DFT results

## CsCu3S2 (space group P-3m1)
DD-r2SCANH with spin-orbit coupling results
excess of the least direct gap over the band gap by DD-r2SCANH: 0.31 eV